Calculated properties

crystal & space group & case & theory & result \\
\hline
BaSrTiSe4 & P2_1/m, No. 11 & Nb(Ti), substitution level 1/4 & PBEsol+SOC & net spin moment of the cell 0.991 μB; largest spin moment on one atom 0.528 μB; largest orbital moment on one atom, in size 0.035 μB \\
FeVP2O8F2 & P-1, No. 2 & neutral Va(F), 28-site supercell & PBEsol & net spin moment of the cell 9 μB; largest spin moment on one atom 3.983 μB \\